Computed values

a single Mg adatom on clean AlN(10-10) was studied in r2SCAN+rVV10, where its closest N separation at the energetically most favourable adsorption site equals 2.06 Å, its h<sub>ad</sub> at the global-minimum site (zero at the clean surface's outermost atom) equals 1.81 Å, its Bader charge at the lowest-energy site equals 0.86 e and its adatom local spin magnetic moment, magnitude, by Hirshfeld analysis at the energetically most favourable site equals 0.01 Bohr magnetons.